Simulation summary

According to r²SCAN+rVV10, the short-circuited Pt/BaTiO3/Pt heterostructure (tetragonal P4mm film, all layers (001)-oriented) (21 cation planes thick, ending in TiO2, fcc Pt strained to fit the film, abrupt single-domain model, planes counted from the interface that the polarization points away from) (remark: not checked against measurements) has an out-of-plane polar cation–anion displacement in cation layer 19 of 0.10 Å, an out-of-plane polar cation–anion displacement in cation layer 20 of 0.06 Å and an out-of-plane polar cation–anion displacement in cation layer 21 of 0.13 Å.

According to r²SCAN on HSE06 geometries, the vacancy-P pair (VC–PSi) in 4H-SiC (4H polytype, charge 0, spin 1/2, on the quasi-cubic site of C and the quasi-cubic site of Si, about Cs symmetry, nucleus: C with 4 Si at 1.87 to 1.89 Å, 1.89 Å from the atom with the most spin) has an integrated spin magnetization in the atom's Voronoi volume of 0.040 electrons.

At the PW6B95-D3(BJ)//ωB97X-D3(BJ) level, the reactant complex of the gas-phase abstraction Al(N(CH3)2)3 + OH → Al(CH3NCH2)(N(CH3)2)2 + H2O (doublet) (remark: not checked against measurements) shows a relative enthalpy ΔH at 298 K (isolated reactants taken as zero) of -298.5 kJ mol⁻¹.

At the transition-state theory on r²SCAN+rVV10 level, the reaction B-C + H2O → B-OH + H-C of one molecule with one B-C bond in a-SiBCN containing 8 at.% H (Si28B24N54C8H10 cell) (at one 1.61 Å bond picked as typical, with the attacked B bonded to 2 N and 1 C, and the leaving C to 1 B and 3 Si at angles of 102°, 110° and 132° to the bond) (remark: not checked against measurements; the glass is a bond-switching model; other bonds change too; this glass's gap and easiest reactions may be those of defects; a higher saddle may lie on the way; no tunnelling or back reaction) shows a decadic logarithm of the rate coefficient in s⁻¹ for a molecule in the site neighbouring the bond at 400 °C of 0.2, a log10 per-bond rate (s⁻¹, equilibrated with 1 bar of gas, 400 °C) of -2.2, a decadic logarithm of the rate coefficient in s⁻¹ for a molecule in the site neighbouring the bond at 900 °C of 4.8 and a log10 per-bond rate (s⁻¹, equilibrated with 1 bar of gas, 900 °C) of 0.6.

At the LAK on r²SCAN geometries level, an In atom (bonded to 6 O; 3.87 Å from the defect) at interstitial H (charge -1; as a hydroxyl; nearest metals Ga at 2.4 Å, In at 2.4 Å, Zn at 2.6 Å, In at 2.8 Å and In at 3.1 Å) in amorphous InGaZnO_x (In/Ga/Zn molar ratio 10/1/1) (remark: such values missed their lab check, which had only other elements; a learned potential made the glass; metals trap two of the electrons, and in HSE06 such forms are almost never as stable as charge +1; includes a lasting rearrangement of the glass) shows a C_Q (e²qQ/h) of ¹¹⁵In of -154 MHz.

According to scalar-relativistic MP2, an isolated pair of neutral Mg and Cs atoms (lowest electronic state found, head-on collision, by centre-of-mass energy) (remark: not checked against measurements) has a minimum internuclear distance at a collision energy of 1000 eV of 0.541 Å and a minimum internuclear distance at a collision energy of 3000 eV of 0.3618 Å.

At the r²SCAN+rVV10//rev-vdW-DF2 level, the reaction Ir(MeCp)(chd)* → Ir(cyclo[C(CH2)CHCHCHCH])(chd)* + H* on Ir(111) precovered with 5.6 NH per nm² (1.61 nm² cell, chd: 1,3-cyclohexadiene) (remark: the same calculation in rev-vdW-DF2 missed its lab check on clean surfaces' barriers; the layer has a lower arrangement that the search missed; the barrier may be too high, as the path starts above the reactants' lowest state; the search may have missed a lower arrangement of the layer) shows a transition-state energy relative to the adsorbed reactant of 1.12 eV and a transition-state energy relative to the gas-phase reactant of -0.09 eV.

At the a collision-limit estimate on CCSD(T)//PBE0-D3(BJ) with Lindemann falloff level, the gas-phase reaction SiH2(CH3)2 → SiH(CH3)2 + H (remark: not checked against measurements) shows a log₁₀ kub (s⁻¹), upper bound at T = 300 °C and p(N2) = 100 Pa of -18.5.